Simulation summary

Formula, Case, Functional, Remark, O 1s XPS peak position on a binding-energy scale zeroed at the adsorbate-free surface's vacuum level and calibrated with one measured line [eV], O 1s CLS relative to the substrate component [eV]
"hydroxylated α-cristobalite SiO2(101) (single silanols, 4.9 OH/nm²)", "O atom (in AlClHO; bonded to H and Al; accepting an H bond from O) of the adsorbed product of the step O-AlCl2* + H2O → O-AlCl(OH)* + HCl (earlier: AlCl3 monomer binds at O-H and loses Cl as HCl), adsorbed at an areal density of 0.61/nm²", HSE06 ΔSCF on r2SCAN+rVV10 geometries, "its lab check passed, but had no case like this; the product may have lower forms", 538.00, 0.05